{"formula": "Zr5Sb3S", "sg": "P63/mcm", "case": "(11-22) surface, ending in Sb over 2 Zr", "xc": "r2SCAN", "surface energy γ [J/m²]": 1.0}
{"formula": "Nb4B3C2(110) slab", "sg": "Cmcm", "case": "Nb termination above Nb and C", "xc": "r2SCAN", "surface energy γ [J/m²]": 3.4}
{"formula": "CaAsO3(10-1) slab", "sg": "P-1", "case": "As termination above O", "xc": "r2SCAN", "surface energy γ [J/m²]": 0.4}
{"formula": "Ba2MnB6O12(01-15) slab", "sg": "R-3", "case": "O termination above O, O and B", "xc": "r2SCAN+U", "surface energy γ [J/m²]": 0.4}
{"formula": "SrAuAl4Ge2(10-11) slab", "sg": "R-3m", "case": "a half-occupied layer of Sr termination above Al", "xc": "r2SCAN", "surface energy γ [J/m²]": 1.1}
{"formula": "L12 Fe3Al", "sg": "Pm-3m", "case": "(111) surface, ending in Fe3Al over Fe3Al", "xc": "r2SCAN", "surface energy γ [J/m²]": 2.2}
{"formula": "YNiAl(10-10) slab", "sg": "P-62m", "case": "Y termination above Ni", "xc": "r2SCAN", "surface energy γ [J/m²]": 1.6}
{"formula": "parakeldyshite (Na2ZrSi2O7)", "case": "(011) slab, Na termination above O", "xc": "r2SCAN", "surface energy γ [J/m²]": 1.4}